Crystal & Symmetry & Theory & Remark & AuPO$_4$–AuAsO$_4$ mixing energy (C2/c endmembers as reference) [meV atom⁻¹] \\
\hline
Au2AsPO8 & C2 & N12-SX & doubtful: it includes the strain energy of another functional's geometry & 5.080 \\